RbY₅Se₈ (rubidium yttrium selenide) [C2/m] / r2SCAN+rVV10 / V_zz at the Rb nucleus: -3.36 ×10²¹ V/m² / (V_xx − V_yy)/V_zz at the Rb site: 0.72 / absolute value of eQV_zz/h at the rubidium nucleus: 10.8 MHz / highest-frequency Rb NQR line: 5.87 MHz
AlSn₄ intermetallic [P2/c] / r²SCAN / V_zz at the Al nucleus: 1.07 ×10²¹ V/m² / (V_xx − V_yy)/V_zz at the Al site: 0.14 / absolute value of eQV_zz/h at the aluminum nucleus: 3.79 MHz / highest-frequency Al NQR line: 1.13 MHz